DFT (r2SCAN) gives GePdSc [P-62m, #189] a volume of 17.1 Å³ per atom.